Calculated properties

| Formula | Space group | Case | Theory | Remark | Top optical phonon [cm-1] |
|---|---|---|---|---|---|
| monoclinic PNO2F6 | #12 | - | rVV10 | without LO-TO splitting | 2307 |
| SrCaMg4Al2Sn2 | Amm2 | - | PET-MAD-S 1.6 (machine-learned potential) | without LO-TO splitting | 306 |
| tetragonal Cd5OSe4 | #119 | - | r2SCAN meta-GGA | without LO-TO splitting | 348 |
| tetragonal Li3InAl2S6 | #82 | - | PET-MAD-S 1.6 (machine-learned potential) | without LO-TO splitting | 486 |
| MoCl6 | P-31m | at 0.5 GPa | DFT-LDA | without LO-TO splitting | 402 |
| trigonal GaAl2N3 | #164 | strained +3.6% in shear between [0001] and [1-100] | r2SCAN meta-GGA | without LO-TO splitting | 797 |
| trigonal CrSeTe | #156 | - | rVV10 | without LO-TO splitting | 235 |
| rhombohedral Ag2Cu3 | #166 | - | EAM (force field) | without LO-TO splitting | 301 |
| monoclinic NaAlTe2 | #5 | - | r2SCAN meta-GGA | without LO-TO splitting | 360 |
| CdZn3S3Se | R3m | on the lattice of MgZn3S3Se | r2SCAN meta-GGA | without LO-TO splitting | 352 |
| tetragonal InAuSb2 | #115 | keeping the InGaSb2 lattice | r2SCAN meta-GGA | without LO-TO splitting | 169 |
| TlNaCu2Se2 | P-3m1 | - | PET-OMat-S (machine-learned potential) | without LO-TO splitting | 195 |
| Ag4Pt2GaSi | P-6m2 | - | DFT (PBEsol) | without LO-TO splitting | 285 |
| tetragonal AgAl3P2Se2 | #115 | - | PET-OMAD-S (machine-learned potential) | without LO-TO splitting | 445 |
| monoclinic Ir2Rh2Cu | #8 | - | r2SCAN meta-GGA | without LO-TO splitting | 223 |
| rhombohedral Mg2AlBiO6 | #146 | - | SevenNet-l3i5 (machine-learned potential) | without LO-TO splitting | 632 |